[PBEsol] Au4InSb3 (Cm, #8) (remark: doubtful: the cell and its end members may not have kept one structure): alloy formation enthalpy from the P21/m parent compounds AuSb and AuIn = 7.284 meV per atom
[PBEsol] Au2InSb (Pm) (remark: doubtful: the cell and its end members may not have kept one structure): alloy formation enthalpy from the P21/m parent compounds AuSb and AuIn = 12.33 meV per atom